First-principles data

crystal; symmetry; theory; result
SbBO3; P21/c; r²SCAN; calculated band gap 4.38 eV
LiCa3N; Pm-3m; r²SCAN; net spin moment 0.00 Bohr magnetons per atom
Ta2Ni3S8; Pbam; r²SCAN; "m*_DOS,e 1.97 m0; effective electron mass m_n* in the direction of lowest mass 0.31 m0; largest principal value of the conduction-band effective mass tensor 3.66 m0; CB to CB+1 separation ΔE at the CBM k-point 0.12 eV; hole DOS mass 4.50 m0; smallest principal effective mass of holes 2.43 m0"
MnGe3Te4; P3m1; r²SCAN+rVV10, averaged at 300 K; ⟨m_h*⟩ 0.06 m0